Simulation summary

| Formula | System | Method | Shortest nonbonded distance from adsorbate As to surface H [Å] |
|---|---|---|---|
| AsMe3 adsorbed on hydroxylated α-Al2O3(0001), with 15.3 bridging OH per nm² | coverage 0.73 per nm², intact | r²SCAN+rVV10 | 2.58 |